DFT results

1. Fr2PbBi2 (space group #12): r²SCAN+rVV10 atomic volume 45.0 Å3/atom
2. Co(N2H5)2(SO4)2 (space group #2): r²SCAN+U+rVV10 mean atoms-in-molecules (AIM) basin volume for Co 9.4 Å3, mean atoms-in-molecules (AIM) basin volume for N 11.0 Å3, mean atoms-in-molecules (AIM) basin volume for H 2.5 Å3, mean atoms-in-molecules (AIM) basin volume for S 3.6 Å3, mean atoms-in-molecules (AIM) basin volume for O 15.3 Å3